rhombohedral Sc2B2C (R-3m); r²SCAN+rVV10; density 3.66 g/cm3; energy above the convex hull of competing phases 111 meV per atom; E_coh per atom 6.45 eV per atom; Fermi-level density of states 0.21 per eV per atom